First-principles data

Within PBEsol, AgAlCu2 in #123 is found to have an elastic Debye temperature of 314.5 K.